Ti6Zn5Al [Cmmm] / r²SCAN / volume per atom 15.4 Å3/atom
NaMg<sub>2</sub>(SO<sub>3</sub>)<sub>2</sub>(OH)·H<sub>2</sub>O [P-1, triclinic] / r2SCAN+rVV10 / volume per atom 10.8 Å3/atom
BLiSe<sub>2</sub> [I-42d, tetragonal] / r²SCAN / volume per atom 17.8 Å3/atom
AgCu<sub>2</sub>S<sub>4</sub>Ti [I-42m, tetragonal] / r²SCAN / volume per atom 19.7 Å3/atom